## BaLi2S4Sn (I-42m, no. 121)
r²SCAN+rVV10 results
density: 3.51 g/cm³
energy above competing phases: -35 meV/atom
cohesive energy: 4.12 eV/atom
measured: density 3.52 g/cm³ (tetragonal, calculated from X-ray cell)

## CHf2N2Zr (P4/nmm, no. 129)
DFT (r2SCAN) results
density: 11.21 g/cm³
energy above competing phases: 17 meV/atom
cohesive energy: 7.61 eV/atom
states at Fermi level: 0.24 per eV per atom

## CoCuN32Ni14Th16 (I4/m, no. 87)
DFT (r2SCAN) results
density: 10.33 g/cm³
energy above competing phases: 38 meV/atom
cohesive energy: 6.09 eV/atom
states at Fermi level: 0.16 per eV per atom

## CdCu2O4 (I41/a, no. 88)
r²SCAN+U+rVV10 results
density: 6.84 g/cm³
energy above competing phases: -6 meV/atom